Calculated properties

Calculations on the decomposition of adsorbed Mo(N(CH3)2)4 to adsorbed Mo(CH3NCH2)(N(CH3)2)3 and adsorbed H on molybdenum (110) precovered with 14.3 silicon atoms per square nanometer (1.75 nm² cell) with harmonic transition-state theory on rev-vdW-DF2 (remark: this method missed its lab check on clean surfaces' barriers) yield a log10 γ at 300 °C, γ = reaction probability per gas-surface collision of 0.0.